Calculated properties

RPBE predicts that a 3-atom Ir cluster on Ir(111) (unreacted with the surface) (remark: the same calculation in r2SCAN+rVV10 missed its lab check) has an energy of the heaped or upright form less the flat-lying form of 1.14 eV.
RPBE gives Ru5 cluster adsorbed on clean IrO2(110) (unreacted with the surface) (remark: the same calculation in r2SCAN+rVV10 missed its lab check; may include a change of the surface itself; the thin slab distorts) an energy of the heaped or upright form less the flat-lying form of -0.96 eV.